Calculated properties

With DFT-r2SCAN, we obtain for hexagonal Zr2VIr3 intermetallic [P6_3/mmc] a real dielectric function ε1(633 nm) of 2.3 and an imaginary dielectric function ε2(633 nm) of 35.

With DFT-r2SCAN, we obtain for monoclinic yttrium zinc sulfide Y6ZnS5 [C2/m] a width of the energy range where the principal components of Re ε differ in sign of 0.00 eV and an interband ε2 averaged over 800–2500 nm of 23.